Simulation summary

r2SCAN run on amorphous InGaZnO₄ with a low mass density of 5.24 g cm⁻³, Zn atom (bonded to 4 O; 2.80 Å from the defect) at interstitial H (charge +1; as a hydroxyl; nearest metals Zn at 2.4 Å, In at 2.6 Å, Zn at 2.6 Å, Zn at 2.8 Å and In at 2.9 Å) (remark: such values missed their lab check; a learned potential made the glass) finished: C_Q(⁶⁷Zn) = -22.1 MHz, quadrupole asymmetry parameter η = 0.65